DFT results

Crystal  Symmetry  Method  Volume per atom [Å³/atom]
AlGa<sub>2</sub>N<sub>3</sub> (aluminum gallium nitride)  #164  PET-OMat-S+D3(BJ) (machine-learned potential)  9.1